First-principles data

LuAg2 (space group I4/mmm), r2SCAN structure by PBEsol + Boltzmann transport with a constant mean free path (remark: the same calculation in r2SCAN missed its lab check) => Hall carrier concentration nH at 295 K (from the magnitude of the mean RH) 4.79 ×10²² cm⁻³, μ_Hall/ℓ (T = 295 K, MFP ℓ in nm) 0.823 cm² V⁻¹ s⁻¹
InGaZnO4 (space group P2/m), nitrogen dopant on an oxygen site adjacent to a silicon dopant on a gallium site, Ga and Zn ordered in rows, charge +2, C1 symmetry, local vibrational mode: the 2nd highest of 3 by RPBE at r2SCAN's lattice (remark: its lab check passed, but had no case like this) => harmonic vibrational wavenumber 888 cm^-1
amorphous indium-zinc oxide (2:1 In:Zn), In atom (bonded to 6 O; 3.41 Å from the defect) at an O vacancy (charge +2; the missing O was bonded to 4 In; nearest metals In at 2.0 Å, In at 2.1 Å, In at 2.3 Å, In at 2.6 Å and In at 3.4 Å) by r²SCAN (remark: such values missed their lab check, which had only other elements; a learned potential made the glass) => quadrupole coupling constant C_Q of ¹¹⁵In 206 MHz, EFG asymmetry parameter η 0.43
one H2 molecule on free-standing monolayer h-BN with a four-atom hole (one N and its three neighbours) whose 6 rim atoms each carry one H by rev-vdW-DF2 on r2SCAN+rVV10 geometries (remark: r2SCAN+rVV10 missed its lab check on the few such cases measured; partly strain, at r2SCAN+rVV10's lattice constant) => energy at the translocation transition state relative to the isolated gas species and membrane 0.44 eV, energy barrier Eb for crossing the membrane from the physisorption well 0.51 eV
a-SiC:H (42 at.% H, Si40C44H60), one Kr atom, at the minimum-energy site of one simulation cell, centre 2.44 Å from the closest atom of the guest-free glass, closest contact Kr···H = 2.59 Å by PBE0-D3(BJ) on r2SCAN+rVV10 geometries (remark: not checked against measurements; the glass is a bond-switching model) => ΔE_sol (free gas → dissolved state, negative if exothermic) -0.11 eV
SnO2 (P42/mnm) with Sb on 2.08% of the Sn sites (5.7×10²⁰ cm⁻³), periodic array of neutral dopants, at the undoped r2SCAN lattice, no spin-orbit coupling by LAK on r2SCAN geometries (remark: the same calculation in HSE06 missed its lab check) => computed doping-induced change in the separation of the host-like conduction and valence band edges -0.080 eV
free-standing wurtzite (P6_3mc) AlN(10-10) slab with 6 cation layers, 2×1 slab model with a 31 Å² cross section, 1 NH3 added to each of its two faces by one-shot HSE06 on r2SCAN+rVV10 orbitals and geometries (remark: this method missed its lab check; sensitive to the arrangement of H; the k-mesh can miss a band edge) => ionization energy from the bulk VBM averaged over both surfaces 5.07 eV
N at the coincidence interface of Mo(110) with bcc Ta(110), one solute atom per 0.63 nm², matched at 9:8 surface cells, rotated by 19.5°, Ta strained by 1.1% and 1.1% by r²SCAN (remark: this method missed its lab check; an idealized interface, with no sites tried inside the Ta; an atom of the conductor has entered the other material) => Rice-Wang change in cleavage work per impurity atom (negative when embrittling), impurity left on the Mo side of the cleaved interface -0.28 eV, change in work of separation per unit area (solute on the Mo fracture surface) -0.07 J m⁻²
H-covered Ge(001)-2×1, with its top layer of Si, reaction H* + H* → H2(g) (recombinative desorption) at the two atoms of one dimer (Si-H and Si-H), A = 2.56 nm² per surface cell by r2SCAN+rVV10 => transition-state interatomic distance of the H–H bond made in the reaction 0.95 Å, R(Si-H) in the transition-state geometry, shorter of the two bonds broken 1.70 Å, R(Si-H) in the transition-state geometry, longer of the two bonds broken 2.11 Å, lower-bound estimate of the transition structure's imaginary frequency 786 cm^-1
perovskite-type SrTiO3 in which zirconium replaces 1 of the titanium atoms in 4 formula units, P4 structure, (001) film constrained to the SrVO3 lattice by DD-PBE0 on r2SCAN+rVV10 geometries (remark: not checked against measurements; for one orientation of the dopants) => computed band gap 3.88 eV
gas-phase ion-pair process e⁻ + InF(NH2) → InF⁺ + NH2⁻ + e⁻ by B2GP-PLYP-D3(BJ)//ωB97X-D3(BJ) (remark: not checked against measurements) => thermodynamic threshold energy at 0 K 10.16 eV
bare β-Si3N4 (0001) surface, surface Si atom (bonded to 3 N, and to C of the adsorbate; 0.2 Å below the adsorbate-free surface's top heavy atom; one of 2 alike) beside reacted ZnEt2 (split into C2H5Zn (on N and Si) and C2H5 (on Si)), adsorbed at a surface density of 0.67 × 10¹⁴ per cm² by HSE06 ΔSCF on r2SCAN+rVV10 geometries (remark: its lab check passed, but had no case like this; the surface is metastable, as it has a lower form; other products may be lower) => Si 2p3/2 core ionization energy (relative to the vacuum level of the surface with no adsorbate, calibrated using one experimental peak) 106.11 eV, ΔEB(Si 2p3/2) relative to the substrate line -0.70 eV